Computed values

r2SCAN+rVV10 gives the MgHgZn2S4 (102) surface (space group I-42m) an IP of 6.33 eV.
r2SCAN+U gives the (010) surface of wolframite-type MnMoO4 (space group P2/c) an IP of 6.06 eV.
r²SCAN gives the Zn2PN3 (100) surface (space group Cmc21) an IP of 5.32 eV.
r2SCAN+rVV10 gives the magnesium hafnate (0001) surface (space group R-3) an IP of 6.06 eV.
r2SCAN+U gives the (110) surface of Mn2TiO4 (space group P4322) an IP of 4.47 eV.
r²SCAN predicts that the Cs2K4Zn2O5 (111) surface (space group C2/m) has an IP of 2.22 eV.
r2SCAN+rVV10 gives the ordered Cd0.8Zn0.2Se (11-20) surface (space group R3m) an IP of 5.96 eV.
r²SCAN predicts that the (010) surface of FeSbS (space group P21/c) (no spin) has an IP of 4.80 eV.
r²SCAN gives the ScRuAl (001) surface (space group P4/nmm) an IP of 2.94 eV.
r²SCAN predicts that the (001) surface of LiIn3As2S2 (space group P-4m2) has an IP of 4.69 eV.
r2SCAN+rVV10 gives the strontium tantalum oxynitride (201) surface (space group P4/mmm) an IP of 5.02 eV.
r2SCAN+rVV10 gives the AlTeI (100) surface (space group P21/c) an IP of 6.33 eV.
r2SCAN+U predicts that the (110) surface of pyrochlore Lu2V2O7 (space group Fd-3m) has an IP of 4.97 eV.
r2SCAN+rVV10 gives the K2TeOF4 (010) surface (space group Cmcm) an IP of 5.68 eV.
r2SCAN+rVV10 gives the (010) surface of Mg4TeSe3 (space group Pmn21) an IP of 6.11 eV.
r²SCAN predicts that the (0001) surface of ScSiSe3 (space group P-31m) has an IP of 6.44 eV.
r²SCAN gives the (011) surface of CsAsTeO6 (space group Imma) an IP of 4.81 eV.
r²SCAN gives the tetragonal silver indium diselenide (110) surface an IP of 5.84 eV.
r²SCAN gives the La9Ni5O19 (100) surface (space group Fmm2) an IP of 4.57 eV.
r²SCAN gives the Sr3AlHO4 (101) surface (space group I4/mcm) an IP of 4.95 eV.
r2SCAN+rVV10 predicts that the MgCd2S3 (100) surface (space group Cmc21) has an IP of 6.66 eV.
r2SCAN+rVV10 gives the (0001) surface of TlPt2S3 (space group P-3m1) an IP of 5.22 eV.
r²SCAN predicts that the orthorhombic NGO (121) surface (remark: 4f levels left out) has an IP of 6.55 eV.
r2SCAN+U predicts that the (110) surface of Al2MoO6 (space group P42/mnm) has an IP of 7.48 eV.
r²SCAN predicts that the SrMn2As2 (001) surface (space group I4/mmm) has an IP of 1.81 eV.
r2SCAN+rVV10 predicts that the AcAlO3 (211) surface (space group Pm-3m) has an IP of 6.22 eV.
r2SCAN+rVV10 predicts that the CsLa2CuSe4 (130) surface (space group Cmcm) has an IP of 4.22 eV.
r²SCAN predicts that the Ba2ZnAs2 (010) surface (space group Ibam) has an IP of 2.73 eV.
r²SCAN gives the LiSb3O8 (110) surface (space group C2/c) an IP of 7.67 eV.
r²SCAN predicts that the Mg2CdSe3 (110) surface (space group Cmc21) has an IP of 6.49 eV.
r2SCAN+rVV10 gives the Ba2BiInS5 (010) surface (space group Cmc21) an IP of 5.79 eV.
r²SCAN predicts that the Pd3Se4 (010) surface (space group Cmcm) has an IP of 5.38 eV.